Computed values

1. hydroxylated bixbyite Y2O3(111), with 3.1 bridging OH per nm², etch step *Y + *OH + HF(g) + HF(g) → *Y-F + HF(g) + H2O(g) (HF turning OH into H2O, with a second HF as the proton's relay), in-plane supercell area: 1.94 nm2: r2SCAN+rVV10 (remark: the saddle covers only a later part of the step; the saddle may be that of another motion) Bader charge of the reacting O atom at the transition state -1.25 e
2. InGaZnO4 (amorphous, OH coverage 6.9 nm⁻²), reaction O-H* + O-TiCl3* → (O)2TiCl2* + HCl (later ligand exchange; following O-H* + TiCl4 → O-TiCl3* + HCl; the grafted Ti is bonded to one O and one OH of the surface), computational cell spanning 1.16 nm^2: r2SCAN+rVV10 (remark: one patch of a glass that a learned potential made; charges from the smooth valence density) Bader charge of the reacting O atom at the transition state -1.27 e, Bader charge of the reacting H atom at the transition state 0.62 e, Bader charge of the reacting Ti atom at the transition state 2.14 e, Bader charge of the reacting Cl atom at the transition state -0.70 e
3. hydroxylated α-Al2O3(0001), with 15.3 bridging OH per nm², reaction O-H* + As(NMe2)3 → O-As(NMe2)2* + HNMe2 (first ligand exchange), 1.37 nm² cell: r2SCAN+rVV10 (remark: charges from the smooth valence density) Bader charge of the reacting O atom at the transition state -1.53 e, Bader charge of the reacting H atom at the transition state 0.59 e, Bader charge of the reacting As atom at the transition state 1.51 e, Bader charge of the reacting N atom at the transition state -1.24 e
4. α-cristobalite SiO2(101) with 4.9 single silanols per nm², reaction O-SiH3* + MeNH2 → O-SiH2(NHMe)* + H2 (co-reactant's ligand exchange; following O-H* + SiH3(NiPr2) → O-SiH3* + HNiPr2; the grafted Si is bonded to one O of the surface), 1.63 nm² cell: r2SCAN+rVV10 (remark: charges from the smooth valence density) Bader charge of the reacting O atom at the transition state -1.47 e, Bader charge of the reacting Si atom at the transition state 2.86 e, Bader charge of the reacting N atom at the transition state -1.50 e
5. bare Cu(111) surface, reaction OH* → O* + H* (ligand's decomposition on a metal; following H2O → OH* + H), 0.88 nm² simulation cell: r2SCAN+rVV10 Bader charge of the reacting O atom at the transition state -0.97 e, Bader charge of the reacting H atom at the transition state 0.04 e